| compound | symmetry | system | theory | remark | net spin moment [μB per atom] |
|---|---|---|---|---|---|
| RbCrI3 | C2/m | (100)-oriented surface, film thickness 13.6 Å | r2SCAN meta-GGA | - | 0.80 |
| FeBi2HfO6 | P21/c | (010)-oriented surface, film thickness 6.0 Å | r2SCAN+rVV10 | - | 0.40 |
| VNi | Pmma | - | GGA-PBEsol | - | 0.00 |
| W2CoNi | C2/m | (010)-oriented surface, film thickness 6.9 Å | r2SCAN meta-GGA | - | 0.37 |
| Mn2GeI6 | P-31m | sheet, 2 layers thick | LDA+U | not the ground state | 1.11 |
| NiSbO2 | C2221 | - | TM | - | 0.26 |
| Fe5NiAl6 | Cmmm | (010)-oriented surface, film thickness 6.0 Å | GGA-PBEsol | - | 0.68 |
| wurtzite MnSe | - | (10-10)-oriented surface, film thickness 14.3 Å | PBEsol+U | not the ground state | 2.50 |
| FeZn | P4/mmm | (110) surface, 8.9 Å film | GGA-PBEsol | - | 1.12 |
| TiVRuSn | F-43m | - | r2SCAN+D3(BJ) | - | 0.75 |
| Ti2CoZn | P4/mmm | (110)-oriented surface, film thickness 10.6 Å | r2SCAN meta-GGA | - | 0.21 |
| Ni4Cu5 | I4/mmm | (101) surface, 9.5 Å film | r2SCAN+rVV10 | - | 0.24 |
| Cs2AuMnBr6 | I4/mmm | (100)-oriented surface, film thickness 11.6 Å | HISS | - | 0.40 |
| Mn2Fe4GeGa | Amm2 | - | HSE06 hybrid DFT | - | 2.44 |
| FePd2O6 | P-31m | sheet, layer count 1 | r2SCAN meta-GGA | - | 0.44 |
| Co3Cu4Ni | Pm | - | GGA-PBEsol | - | 0.65 |
| MnCo3 | R-3m | (0001) surface, 15.8 Å film | r2SCAN meta-GGA | doubtful: the result may owe much to the strain of another method's geometry | 2.09 |
| Co2BiO6 | P-31m | (11-20)-oriented surface, film thickness 7.3 Å | GGA-PBEsol | - | 0.30 |
| CoPtCu4 | P-3m1 | - | BEEF-vdW | - | 0.25 |
| La2CrAl3 | P63/mmc | - | N12 | - | 0.44 |
| MnZn12 | Im-3 | - | MVS | - | 0.26 |
| FePbO3 | R-3 | sheet, 2 layers thick | r2SCAN+rVV10 | - | 0.80 |
| Mn2FeAl3 | P4/mmm | (110)-oriented surface, film thickness 8.0 Å | HLE17 | - | 1.40 |
| Ca2FeO3Br | P4/nmm | sheet, 1 layer | DFT-LDA | not the ground state | 0.62 |